Computed values

crystal & system & functional & remark & result \\
\hline
bare NiAl(110) & surface Ni atom (bonded to 6 Al and 4 Ni, and to Si and I of the adsorbate; 0.1 Å above the adsorbate-free surface's top heavy atom) beside reacted SiI4 (split into Si (on Al and Ni) and 4 × I (on Al and Ni)), coverage 1.08 per nm² & RPBE ΔSCF on r2SCAN+rVV10 geometries & its lab check passed, but had no case like this; other products may be lower & Fermi-referenced Ni 2p3/2 XPS binding energy calibrated to a single measured peak 852.84 eV; XPS chemical shift of Ni 2p3/2 from the substrate component -0.04 eV \\
clean NiSi(010) (Pnma setting, b the shortest axis) & surface Ni atom (bonded to 4 Si, and to 2 C of the adsorbate; 0.2 Å above the adsorbate-free surface's top heavy atom) beside intact adsorbed acetylacetone (enol), adsorption density 0.89 nm⁻² & r2SCAN ΔSCF on r2SCAN+rVV10 geometries & its lab check passed, but had no case like this; the thin slab distorts; the surface is metastable, as it has a lower form; its calibration, in a metal, may not carry over & Fermi-referenced Ni 2p3/2 XPS binding energy calibrated to a single measured peak 853.03 eV \\